Computed values

According to r2SCAN meta-GGA, monoclinic magnesium chromium hafnium nitride Mg3CrHf2N6 in C2/m has a log-log slope of magnetic moment versus volume of 1.11 and a modulus of hydrostatic compression of 197 GPa.

At the r2SCAN meta-GGA level, orthorhombic magnesium manganese aluminum sulfide MgMnAlS4 in Imma shows a log-log slope of magnetic moment versus volume of 0.39 and a modulus of hydrostatic compression of 80.5 GPa.

At the r2SCAN meta-GGA level, tetragonal Y5Si2Sb in I4/mcm shows a log-log slope of magnetic moment versus volume of -0.66 and a modulus of hydrostatic compression of 63.1 GPa.

At the r2SCAN meta-GGA level, tetragonal intermetallic YTa2Fe2 in I4/mmm shows a log-log slope of magnetic moment versus volume of 6.95 and a modulus of hydrostatic compression of 120 GPa.

According to r2SCAN meta-GGA, orthorhombic intermetallic V3W2Cr in Cmmm has a log-log slope of magnetic moment versus volume of 5.93 and a modulus of hydrostatic compression of 199 GPa.

According to r2SCAN+U, V7O13 in P-1 has a log-log slope of magnetic moment versus volume of 0.37 and a modulus of hydrostatic compression of 207 GPa.

At the r2SCAN meta-GGA level, monoclinic bismuth magnesium rhodium oxide Bi2MgRhO6 in P21/c shows a log-log slope of magnetic moment versus volume of 0.06 and a modulus of hydrostatic compression of 107 GPa.

According to r2SCAN meta-GGA, tetragonal intermetallic TaVRu in I4mm has a log-log slope of magnetic moment versus volume of 7.36 and a modulus of hydrostatic compression of 240 GPa.

At the r2SCAN meta-GGA level, NbFe2Ni8 in C2/m shows a log-log slope of magnetic moment versus volume of 1.03 and a modulus of hydrostatic compression of 206 GPa.

At the r2SCAN meta-GGA level, tetragonal intermetallic Fe2Pt in I41/amd shows a log-log slope of magnetic moment versus volume of 0.47 and a modulus of hydrostatic compression of 194 GPa.

At the r2SCAN meta-GGA level, tetragonal intermetallic NiRu3Ir12 in P4/mmm shows a log-log slope of magnetic moment versus volume of 6.83 and a modulus of hydrostatic compression of 355 GPa.

According to r2SCAN meta-GGA, tetragonal intermetallic Ti2MnRh9 in P4/mmm has a log-log slope of magnetic moment versus volume of 0.73 and a modulus of hydrostatic compression of 239 GPa.

At the r2SCAN meta-GGA level, orthorhombic intermetallic GdPtSn in Pnma shows a log-log slope of magnetic moment versus volume of 0.02 and a modulus of hydrostatic compression of 114 GPa.

At the r2SCAN meta-GGA level, hexagonal tantalum iron phosphide TaFe6P4 in P-6m2 shows a log-log slope of magnetic moment versus volume of 3.12 and a modulus of hydrostatic compression of 156 GPa.

At the r2SCAN meta-GGA level, tetragonal intermetallic WMnIr2 in P4/mmm shows a log-log slope of magnetic moment versus volume of 2.34 and a modulus of hydrostatic compression of 281 GPa.

At the r2SCAN meta-GGA level, rhombohedral intermetallic Mo3Cr3Ga2 in R32 shows a log-log slope of magnetic moment versus volume of 5.58 and a modulus of hydrostatic compression of 163 GPa.